{"formula": "(10-14)-oriented rhombohedral BaMo2(PO4)3 surface", "sg": "R-3c", "case": "terminated by 2 O, with Mo beneath", "xc": "r²SCAN", "work function [eV]": 5.03}